Compound  Space group  Theory  Result
MnSbO4  Pnc2  r2SCAN+U shifted to the HSE06 gap  n (E ∥ a, λ = 589 nm) 2.17; refractive index along the b axis at 589 nm 2.68; RI at 589 nm (along c) 2.53
NpSr2N3  Cmc2_1, No. 36  r2SCAN shifted to the HSE06 gap  n (E ∥ a, λ = 589 nm) 2.79; refractive index along the b axis at 589 nm 3.35; RI at 589 nm (along c) 2.69
iron(III) vanadate-IV  -  r2SCAN+U shifted to the HSE06 gap  refractive index along the b axis at 589 nm 2.71; refractive index at 589 nm for light polarized nearly perpendicular to the ab plane 2.94; n(589 nm) at 10° from the a axis 3.14
lanthanum orthoantimonate  I4_1/a, No. 88  r2SCAN shifted to the HSE06 gap  refractive index perpendicular to the c axis at 589 nm 1.99; RI at 589 nm (along c) 1.97
GeRuSe  Pmn2_1, No. 31  r2SCAN shifted to the HSE06 gap  n (E ∥ a, λ = 589 nm) 4.85; refractive index along the b axis at 589 nm 5.03; RI at 589 nm (along c) 5.62
β-silver vanadium trioxide  Cm, No. 8  r2SCAN shifted to the HSE06 gap  refractive index along the b axis at 589 nm 2.51; index of refraction at 589 nm for light polarized 7° from the c-axis 2.63; refractive index at 589 nm nearly normal to the bc plane 2.76
Cs2FeGaS4  C2  r2SCAN+rVV10 shifted to the HSE06 gap  refractive index along the b axis at 589 nm 2.04; index of refraction for 589 nm light polarized perpendicular to the bc-plane 2.04; RI at 589 nm (along c) 2.27
KLiICl  P3m1  r2SCAN shifted to the HSE06 gap + spin-orbit coupling  refractive index perpendicular to the c axis at 589 nm 1.71; RI at 589 nm (along c) 1.67
Al2CuKCl8  R-3, No. 148  r2SCAN+rVV10 shifted to the HSE06 gap  refractive index perpendicular to the c axis at 589 nm 1.73; RI at 589 nm (along c) 1.72
NpBiBr6  C2/m, No. 12  r2SCAN+rVV10 shifted to the HSE06 gap  refractive index along the b axis at 589 nm 2.11; n(589 nm) at 54° from the a axis 2.18; index of refraction at 589 nm for light polarized 36° from the c-axis 2.49
CdK4As2  R-3m, No. 166  r2SCAN+rVV10 shifted to the HSE06 gap  refractive index perpendicular to the c axis at 589 nm 2.48; RI at 589 nm (along c) 3.64
SnRb2I3Br  Immm, No. 71  r2SCAN+rVV10 shifted to the HSE06 gap  n (E ∥ a, λ = 589 nm) 2.22; refractive index along the b axis at 589 nm 2.49; RI at 589 nm (along c) 2.20
Sc4Ti3O12  P-1  r2SCAN shifted to the HSE06 gap  n (λ = 589 nm, E at 37° to b) 2.21; index of refraction at 589 nm for light polarized 24° from the c-axis 2.27; n(589 nm) at 29° from the a axis 2.29
Cu2C4N2H4SI2  P-1, No. 2  r2SCAN+rVV10 shifted to the HSE06 gap  index of refraction at 589 nm for light polarized 33° from the c-axis 2.29; n (λ = 589 nm, E at 47° to b) 2.56; n(589 nm) at 28° from the a axis 3.02
Na5Gd4Si4O16F  I-4  r2SCAN shifted to the HSE06 gap  refractive index perpendicular to the c axis at 589 nm 1.73; RI at 589 nm (along c) 1.72
PdBaF4  Fddd, No. 70  r2SCAN shifted to the HSE06 gap  n (E ∥ a, λ = 589 nm) 1.67; refractive index along the b axis at 589 nm 1.57; RI at 589 nm (along c) 1.67